Simulation summary

According to HSE06 on r2SCAN geometries, a Ga atom (bonded to 4 O; 3.83 Å from the defect) at interstitial H (charge -1; as H on metal; nearest metals Ga at 1.7 Å, Zn at 1.8 Å, Ga at 2.5 Å, In at 2.9 Å and In at 3.2 Å) in amorphous InGaZnO4 (cooled at 3 K/ps) (remark: such values missed their lab check; a learned potential made the glass; usually not the lowest form at this charge) has a ⁷¹Ga NMR quadrupolar coupling parameter C_Q of 11.3 MHz. At the LAK on r2SCAN geometries level, a Ga atom (bonded to 5 O; 3.71 Å from the defect) at interstitial H (charge -1; as a hydroxyl; nearest metals Ga at 2.6 Å, Ga at 2.6 Å, Ga at 2.8 Å, Ga at 2.8 Å and Ga at 2.9 Å) in amorphous Ga2O3 (a-Ga2O3) (remark: such values missed their lab check; a learned potential made the glass; metals trap two of the electrons, and in HSE06 such forms are almost never as stable as charge +1) shows a ⁷¹Ga NMR quadrupolar coupling parameter C_Q of 13.2 MHz.